Computed values

Calculations on an As dangling bond (backed by two Ga and one Al) with added OH near the interface of Al2O3 on As-terminated GaAs(001) (1.0 Å into the GaAs from interface 2, the lower As-terminated (001) face of GaAs against Al2O3) with r²SCAN (remark: one site in one model; shallow levels aren't counted; a lower structure may be missing; the passivant also bonds to other atoms) yield a charge state with the lowest formation energy at every Fermi level in the GaAs gap of 0.00 e.
Calculations on the oxygen vacancy (V_O) close to the interface of gallium-terminated GaAs(001) with HfO<sub>2</sub> (0.4 Å into the amorphous HfO2 from interface 2, the lower cation-terminated (001) face of GaAs against HfO2, at a site bonded to 2 Ga + 1 Hf) with r²SCAN (remark: one site in one model; shallow levels aren't counted) yield a charge state with the lowest formation energy at every Fermi level in the GaAs gap of 0.00 e.